Computed values

zinc aluminate spinel (Fd-3m) was studied in DD-r²SCANH with spin-orbit coupling, where its DD-r²SCANH E$_{g}$(min. direct) − E$_{g}$(fundamental) equals 0.00 eV.

As2O5 (C2/c) was studied in DD-r²SCANH with spin-orbit coupling, where its DD-r²SCANH E$_{g}$(min. direct) − E$_{g}$(fundamental) equals 0.23 eV.

Within DD-r²SCANH with spin-orbit coupling, TlGaF$_{4}$ (Cmcm) is found to have a DD-r²SCANH E$_{g}$(min. direct) − E$_{g}$(fundamental) of 0.04 eV.

Li7Sr2CuN4 (Imm2) was studied in DD-r²SCANH with spin-orbit coupling, where its DD-r²SCANH E$_{g}$(min. direct) − E$_{g}$(fundamental) equals 0.13 eV.

Within DD-r²SCANH with spin-orbit coupling, Bi$_{2}$MgGeO$_{6}$ (R3) is found to have a DD-r²SCANH E$_{g}$(min. direct) − E$_{g}$(fundamental) of 0.12 eV.

Within DD-r²SCANH with spin-orbit coupling, PoOBr$_{2}$ (P2$_{1}$/m) is found to have a DD-r²SCANH E$_{g}$(min. direct) − E$_{g}$(fundamental) of 0.00 eV.

CsLaTiO$_{4}$ (Pnma) was studied in DD-r²SCANH with spin-orbit coupling, where its DD-r²SCANH E$_{g}$(min. direct) − E$_{g}$(fundamental) equals 0.01 eV.

Within DD-r²SCANH with spin-orbit coupling, ordered Cs$_{0.6}$Li$_{0.4}$F (I4/mmm) is found to have a DD-r²SCANH E$_{g}$(min. direct) − E$_{g}$(fundamental) of 0.08 eV.

ordered Sr$_{0.25}$Ca$_{0.75}$O (I4/mmm) was studied in DD-r²SCANH with spin-orbit coupling, where its DD-r²SCANH E$_{g}$(min. direct) − E$_{g}$(fundamental) equals 0.00 eV.

Within DD-r²SCANH, triclinic magnesium pyroborate is found to have a DD-r²SCANH E$_{g}$(min. direct) − E$_{g}$(fundamental) of 0.10 eV.

Within DD-r²SCANH, NaOH (sodium hydroxide) (Cmc2$_{1}$) is found to have a DD-r²SCANH E$_{g}$(min. direct) − E$_{g}$(fundamental) of 0.21 eV.

benitoite-type SnBaSi3O9 was studied in DD-r²SCANH with spin-orbit coupling, where its DD-r²SCANH E$_{g}$(min. direct) − E$_{g}$(fundamental) equals 0.23 eV.

Li2WO4 (I-42d) was studied in DD-r²SCANH with spin-orbit coupling, where its DD-r²SCANH E$_{g}$(min. direct) − E$_{g}$(fundamental) equals 0.03 eV.

TlPb$_{2}$Cl$_{2}$F$_{5}$ (C2/m) was studied in DD-r²SCANH with spin-orbit coupling, where its DD-r²SCANH E$_{g}$(min. direct) − E$_{g}$(fundamental) equals 0.39 eV.

KTeF$_{5}$ (potassium pentafluorotellurate) (Pbcm) was studied in DD-r²SCANH with spin-orbit coupling, where its DD-r²SCANH E$_{g}$(min. direct) − E$_{g}$(fundamental) equals 0.22 eV.

Pb3O2I2 (C2/m) was studied in DD-r²SCANH with spin-orbit coupling, where its DD-r²SCANH E$_{g}$(min. direct) − E$_{g}$(fundamental) equals 0.12 eV.

CsAlO$_{2}$ (cesium aluminate) (Fd-3m) was studied in DD-r²SCANH with spin-orbit coupling, where its DD-r²SCANH E$_{g}$(min. direct) − E$_{g}$(fundamental) equals 0.00 eV.

Within DD-r²SCANH, CO$_{2}$ (carbon dioxide) (I-42d) is found to have a DD-r²SCANH E$_{g}$(min. direct) − E$_{g}$(fundamental) of 0.25 eV.

Within DD-r²SCANH with spin-orbit coupling, CsYO$_{2}$ (P6$_{3}$/mmc) is found to have a DD-r²SCANH E$_{g}$(min. direct) − E$_{g}$(fundamental) of 0.29 eV.

Within DD-r²SCANH, ScAlO3 perovskite (Pnma) is found to have a DD-r²SCANH E$_{g}$(min. direct) − E$_{g}$(fundamental) of 0.18 eV.

CsScCl$_{2}$F$_{2}$ (P4/mmm) was studied in DD-r²SCANH with spin-orbit coupling, where its DD-r²SCANH E$_{g}$(min. direct) − E$_{g}$(fundamental) equals 0.00 eV.

NaSi$_{3}$BO$_{8}$ (P-1) was studied in DD-r²SCANH, where its DD-r²SCANH E$_{g}$(min. direct) − E$_{g}$(fundamental) equals 0.12 eV.

Li$_{3}$AlP$_{2}$ (Cmce) was studied in DD-r²SCANH, where its DD-r²SCANH E$_{g}$(min. direct) − E$_{g}$(fundamental) equals 0.00 eV.

CsBrF (I4/mmm) was studied in DD-r²SCANH with spin-orbit coupling, where its DD-r²SCANH E$_{g}$(min. direct) − E$_{g}$(fundamental) equals 0.00 eV.

cubic rubidium magnesium chloride was studied in DD-r²SCANH with spin-orbit coupling, where its DD-r²SCANH E$_{g}$(min. direct) − E$_{g}$(fundamental) equals 0.38 eV.

Within DD-r²SCANH with spin-orbit coupling, rock-salt BaSe (Fm-3m) is found to have a DD-r²SCANH E$_{g}$(min. direct) − E$_{g}$(fundamental) of 0.21 eV.

Within DD-r²SCANH with spin-orbit coupling, CuBe2O2F (R-3m) is found to have a DD-r²SCANH E$_{g}$(min. direct) − E$_{g}$(fundamental) of 0.00 eV.

CsCuO (Cmcm) was studied in DD-r²SCANH with spin-orbit coupling, where its DD-r²SCANH E$_{g}$(min. direct) − E$_{g}$(fundamental) equals 0.02 eV.

K2NiF4-type rubidium tetrachlorocadmate was studied in DD-r²SCANH with spin-orbit coupling, where its DD-r²SCANH E$_{g}$(min. direct) − E$_{g}$(fundamental) equals 0.47 eV.

Within DD-r²SCANH, phase III sodium sulfate is found to have a DD-r²SCANH E$_{g}$(min. direct) − E$_{g}$(fundamental) of 0.24 eV.

Within DD-r²SCANH with spin-orbit coupling, HfNBr (Pmmn) is found to have a DD-r²SCANH E$_{g}$(min. direct) − E$_{g}$(fundamental) of 0.00 eV.

Within DD-r²SCANH with spin-orbit coupling, CsReO4 (I41/a) is found to have a DD-r²SCANH E$_{g}$(min. direct) − E$_{g}$(fundamental) of 0.00 eV.